Calculated properties

Compound & System & Functional & Remark & Apparent barrier (transition state vs. separated reactants) [eV] & Activation barrier relative to the adsorbed state [eV] \\
\hline
OH-terminated amorphous SiO$_{2}$ (4.1 OH nm⁻²) & reaction [C5H9O2]* + Ru(EtCp)2 → EtCp* + [C5H9O2]Ru(EtCp) (Ru(EtCp)2 = bis(ethylcyclopentadienyl)ruthenium) at a full inhibitor layer of pivalic acid (bound by tBuCOOH + OH* → C5H9O2* + H2O; 2.8 per nm²), supercell area of 1.45 nm² & HSE06-D3(BJ)//r2SCAN+rVV10 & not checked against measurements; from a constrained structure, not a true saddle; one patch of a glass that a learned potential made; the slab has a lower form & 4.33 & 4.98 \\